1. hexagonal PdTiGe [P-6m2, hexagonal], neutral Ti-on-Pd antisite defect, 36-atom cell, from the pure elements: optPBE-vdW (remark: doubtful: it includes the strain energy of another functional's geometry) E_form 1.20 eV
2. orthorhombic Cu5Pt6As [Immm, orthorhombic], neutral Pt-on-Cu antisite defect (site 1 of 3), 36-atom cell, from the pure elements: r2SCAN+SOC (remark: doubtful: it includes the strain energy of another functional's geometry) E_form 0.26 eV
3. rhombohedral ordered In0.25Al0.75P [R3m, rhombohedral], neutral Al vacancy defect (site 1 of 3), 32-atom cell, from the pure elements: vdW-DF-cx (remark: doubtful: it includes the strain energy of another functional's geometry) E_form 4.72 eV
4. Y3Ag2Si4 [C2/m], neutral Si interstitial, 27-atom cell, from the pure elements: optPBE-vdW (remark: doubtful: it includes the strain energy of another functional's geometry) E_form 1.51 eV
5. Rh2CuGe [Fm-3m], neutral N interstitial, 32-atom cell, from the pure elements: LDA (remark: doubtful: it includes the strain energy of another functional's geometry) E_form 1.87 eV
6. Ta2Pt9Ni [P4/mmm], neutral Ta-on-Pt antisite (site 1 of 4), 24-atom cell, from the pure elements: GAM (remark: doubtful: it includes the strain energy of another functional's geometry) E_form -0.98 eV
7. orthorhombic CoMoP [Pnma, orthorhombic], neutral P vacancy defect, 24-atom cell, from the pure elements: MACE-MPA-0 (machine-learned potential) E_form 3.22 eV
8. monoclinic IrV11 [C2/m, monoclinic], neutral vanadium vacancy defect (site 2 of 5), 24-atom cell, V-rich: GGA-PBEsol (remark: doubtful: it relaxed to a cell whose proportions differ from the given one's by over 8%) E_form 3.06 eV
9. tetragonal Ir5Mo4Mg [P4/mmm, tetragonal], neutral Ir vacancy defect (site 3 of 3), 40-atom cell, from the pure elements: PET-OMat-S (machine-learned potential) E_form 3.42 eV
10. orthorhombic Ni2PtCo3Fe4 [Amm2, orthorhombic], neutral Fe vacancy defect (site 1 of 4), 50-atom cell, from the pure elements: MACE-MPA-0 (machine-learned potential) E_form 1.73 eV
11. rhombohedral Pd6Ba2SiAs [R-3m, rhombohedral], neutral Ba vacancy defect, 30-atom cell, from the pure elements: r²SCAN (remark: doubtful) E_form 3.65 eV
12. tetragonal Ga6ScLa [P4/mmm, tetragonal], neutral Sc vacancy defect, 32-atom cell, from the pure elements: r2SCAN+SOC E_form 2.59 eV
13. tetragonal CoRu4Ta2Ti3 [P4mm, tetragonal], neutral Ti vacancy defect (next to 4 Co, 4 Ru, 1 Ta and 5 Ti), 40-atom cell, from the pure elements: r2SCAN+SOC E_form 2.41 eV
14. triclinic Sn2Pb4Se3Te3 [P1, triclinic], neutral Cu interstitial, 24-atom cell, from the pure elements: PET-OMAD-S (machine-learned potential) E_form 0.72 eV
15. triclinic ordered Hg0.5Zn0.5Se [P1, triclinic], neutral Zn-on-Hg antisite defect (site 1 of 2), 32-atom cell, from the pure elements: HSE (remark: doubtful: it includes the strain energy of another functional's geometry) E_form -1.11 eV
16. triclinic BiLa6As3Te2 [P-1, triclinic], neutral Te-on-As antisite defect (site 2 of 2), 36-atom cell, from the pure elements: HSE (remark: doubtful: it includes the strain energy of another functional's geometry) E_form 0.10 eV
17. tetragonal Al8V4Sc [I4/mmm, tetragonal], neutral Sc-on-vanadium antisite defect, 26-atom cell, from the pure elements: WC (remark: doubtful: it includes the strain energy of another functional's geometry) E_form 0.81 eV
18. Ti2VMo5N4 [Pmm2], neutral Mo vacancy (site 1 of 5), 24-atom cell, from the pure elements: GGA-PBEsol E_form 2.73 eV
19. MgTiIrRh [F-43m], neutral Ir vacancy, 32-atom cell, from the pure elements: r2SCAN+SOC (remark: doubtful: it includes the strain energy of another functional's geometry) E_form 2.86 eV
20. tetragonal Au8Ge [I4/mmm, tetragonal], neutral Ge-on-Au antisite defect (next to 10 Au and 2 Ge), 27-atom cell, Ge-rich: r²SCAN E_form 0.58 eV
21. HfPdNiAl [P-6m2], neutral Ni-on-Pd antisite, 32-atom cell, from the pure elements: r²SCAN E_form 0.38 eV
22. rhombohedral Sn2Ru3Nb2 [R3m, rhombohedral], neutral Ru interstitial, 28-atom cell, from the pure elements: r²SCAN E_form 0.82 eV
23. monoclinic Al3GaInAs5 [Cm, monoclinic], neutral As vacancy defect (site 4 of 5), 30-atom cell, from the pure elements: r²SCAN E_form 4.00 eV
24. rhombohedral Y8As3Te4S [R-3m, rhombohedral], neutral Y vacancy defect (next to 2 As, 1 S and 3 Te), 32-atom cell, from the pure elements: r²SCAN E_form 2.02 eV